PuCl₃ (plutonium trichloride) (space group P6₃/m), neutral V_{Pu} defect, 24-atom cell by PBEsol+SOC -> net spin magnetic moment per cell 20.33 μ_B, largest local spin magnetic moment μ_spin 4.200 μ_B, largest magnitude of the atomic orbital moment μ_L 3.556 μ_B
(010)-oriented HfZr₄CN₄ surface (space group Imm2), 9.1 Å film by HSE06 -> computed electronic band gap 0.00 eV
In₃Al₄As₄Sb₃ (space group Cm), Ge_{Al} defect (site 4 of 4), 1 in 12 by PET-OMat-S+D3(BJ) (machine-learned potential) -> substitutional energy 0.72 eV
MgAl₂O₄ (magnesium aluminum oxide) (space group Cmcm), As_{Al} defect, 1 in 20 by r²SCAN -> substitutional energy 7.52 eV
(100)-oriented AuAsTe surface (space group C2/m), 5.9 Å film by r²SCAN -> E_vac − E_F 4.41 eV
Zr₂Si₂TeSe (space group P4mm) by OFR2 -> V/N 20.0 Å³ per atom
Pt₃TeS₃Se₂ (space group P3m1) by r2SCAN+D3(BJ) -> near-Fermi-level density of states (DOS, window half-width ≈ 0.4 eV) 0.189 states/eV per atom
Fe8Co2Ni5Pt (space group C2/m), far pair by GGA-PBEsol -> near-Fermi-level density of states (DOS, window half-width ≈ 0.4 eV) 1.030 states/eV per atom, degree of spin polarisation around E_F -21.97 %, net spin magnetic moment per cell 54.01 μ_B, largest local spin magnetic moment μ_spin 2.624 μ_B